Computed values

DFT (PBE) predicts that HfZrGeO6 (space group P3m1, #156) has a density of 7.680 g/cm³, a mean distance to the nearest neighbour of 2.124 Å, a lattice constant a of 3.552 Å, a lattice constant c of 8.672 Å and a mean distance from the Ge site to its 8 nearest neighbours of 2.118 Å.

DFT (PBEsol) predicts that MnFeGaAs (space group P2_1, #4) has a lattice constant a of 4.644 Å, a lattice constant b of 4.632 Å, a lattice constant c of 4.689 Å, a density of 8.416 g/cm³, a mean distance to the nearest neighbour of 2.355 Å and a β of the conventional cell of 92.23 °.

rVV10 predicts that Fe (space group Fm-3m) (remark: doubtful) has an elastic constant C44 of 243.5 GPa, a Poisson's ratio (Hill average) of 0.252, a longitudinal speed of sound in a polycrystal of 7.609 km/s, a transverse speed of sound in a polycrystal of 4.383 km/s and an elastic Debye temperature of 665.8 K. As measured, Fe (Im-3m) has a longitudinal speed of sound of 5.85 km/s (293 K, isotropic solid) and a transverse speed of sound of 3.25 km/s. As measured, Fe (phase not stated) has a Poisson's ratio of 0.285 (80 K) and a Debye temperature of 467 K (calorimetric, approximate high-temperature limit).

rev-vdW-DF2 gives ordered ZnS0.25Se0.75 (space group Pmm2, #25) (at 4 GPa) (remark: doubtful: the average over energy may be far from the value at the Fermi level itself, and can even change the other way) a density of states within about 0.2 eV of the Fermi level of 0.208 states/eV per atom.

DFT (PBE) predicts that HfZrB2 (space group P4/mmm) (on the lattice of HfZrC2) has a mean distance to the nearest neighbour of 2.339 Å and a mean distance from the B site to its 6 nearest neighbours of 2.340 Å.

PET-MAD-S 1.6+D3(BJ) (machine-learned potential) gives MgCdZn2Te4 (space group Pm, #6) an energy of formation of -0.7 eV per atom.

WC predicts that MnS (space group P63/mmc) (-2.4% uniaxial strain along [11-20]) has a largest spin moment on one atom of 3.769 μB. Experimentally, unstrained MnS (α, Fm-3m) has an ordered moment of 5 μB (for Mn, 4.2 K).

DFT (r2SCAN) predicts that ordered Pt2Ge0.5Si0.5 (space group P-6m2, #187) has a density of states within about 0.2 eV of the Fermi level of 0.428 states/eV per atom.

HSE06@PBE gives Sn2SiGeS4Se4 (space group C2, #5) a calculated band gap of 2.7 eV.

DFT (PBEsol) gives Sc2FeBiO6 (space group R3, #146) a density of 6.145 g/cm³, a mean distance to the nearest neighbour of 2.055 Å, a lattice constant a of 5.421 Å, a lattice constant c of 14.35 Å and a mean distance from the Fe site to its 6 nearest neighbours of 2.072 Å.

DFT (LDA) predicts that cubic zirconium nitride has an energy of formation of -2.2 eV per atom. As measured, it has a formation enthalpy of -87 kcal/mol, or -1.89 eV/atom (298 K).

optB88-vdW gives AlBP2 (space group R3m, #160) a bulk modulus of 101 GPa.

DFT (PBE) gives FePtNi6 (space group Fm-3m) (+2% biaxial strain in the (111) plane) a density of states within about 0.2 eV of the Fermi level of 1.214 states/eV per atom, a spin polarisation near the Fermi level of -70.91 %, a largest spin moment on one atom of 3.103 μB, an energy relative to the unstrained cell of 11.18 meV/atom and a mean in-plane stress, positive in tension of 7.279 GPa.

DFT (PBEsol) predicts that elpasolite Cs2NaYBr6 (space group Fm-3m, #225) has a mean electronic relative permittivity of 3.179, a long-wavelength refractive index (mean over directions) of 1.783 and a birefringence (extraordinary less ordinary index) of 0.000.

DFT (PBEsol) gives HfRuTiN3 (space group Imm2, #44) a density of 9.605 g/cm³, a mean distance to the nearest neighbour of 2.071 Å, a lattice constant a of 3.125 Å, a lattice constant b of 4.142 Å, a lattice constant c of 9.870 Å and a mean distance from the Ru site to its 6 nearest neighbours of 2.320 Å.

DFT (PBE) gives VPtNi (space group Imm2, #44) (+1% uniaxial strain along [100]) a density of states within about 0.2 eV of the Fermi level of 0.816 states/eV per atom, a mean Fermi velocity of 3.475 10⁵ m/s, an energy relative to the unstrained cell of 1.303 meV/atom and a uniaxial stress, positive in tension of 2.522 GPa.

GFN1-xTB (tight binding) gives ordered WSe1.5S0.5 (space group Cm, #8) a volume of 18 Å³ per atom.

MACE-MPA-0 (machine-learned potential) predicts that Pb2TiRuO6 (space group I4/m) has an energy of formation of -1.8 eV per atom.

hybrid DFT (HSE06) predicts that GaAl2B2As5 (space group Imm2, #44) (-1% uniaxial strain along [100]) has a calculated band gap of 1.2 eV.

DFT (PBE) predicts that Ni4AgCuSn2 (space group P4/mmm, #123) has an energy of formation of -0.1 eV per atom.

DFT (PBEsol) predicts that TiBiFe2O6 (space group R3, #146) (+4.5% biaxial strain in the (0001) plane, other dimensions held) has a net moment of 0.0 μB per atom.

GFN1-xTB (tight binding) predicts that Pb8S2Se3Te3 (space group Pmm2, #25) (+1% uniaxial strain along [001]) has an energy relative to the unstrained cell of 0.477 meV/atom and a uniaxial stress, positive in tension of 0.526 GPa.

optB88-vdW gives BaSrHfTiO6 (space group Pmm2, #25) (-4.5% biaxial strain in the (001) plane) a calculated smallest direct gap of 2.963 eV.

DFT (PBEsol) predicts that LaFe2P2 (space group I4/mmm, #139) has an energy of formation of -1.1 eV per atom.